Formula, Space group, System, Theory, Remark, Result
Ca2Pd3Bi, R-3m, -, rev-vdW-DF2, -, bulk modulus K 79 GPa
MoRu₆, -, "(001)-oriented film, t_film ≈ 12 Å, surface ∥ parent {210}_cubic, outermost Ru → Ni", DFT-HSE06, -, work function φ 4.5 eV
ordered Mg₀.₂₅Zn₀.₂₅Hg₀.₅Se₀.₂₅Te₀.₇₅, #25, -, DFT-PBEsol, -, heat of formation -0.4 eV per atom
LuTaO₄, #88, -, DFT-PBEsol, -, median energy of optical excitations 8.445 eV
(100) ordered HgSe₀.₅Te₀.₅ surface, #115, t_film = 11.2 Å, DFT-HSE06, -, theoretical min. direct gap 0.886 eV
CaBiO₂I, #63, -, SevenNet-l3i5 (machine-learned potential), -, bulk modulus K 37 GPa
YCo₂P₂, #164, "Bi_P center, 1-in-12 replacement", DFT (LDA), doubtful: it includes the strain energy of another functional's geometry, ΔE_sub 3.4 eV
ordered Cd₀.₇₅Zn₀.₂₅Te, #26, -, DFT-HSE06, -, theoretical largest energy gap near the Fermi level 1.655 eV; theoretical E_LUMO − E_HOMO 1.655 eV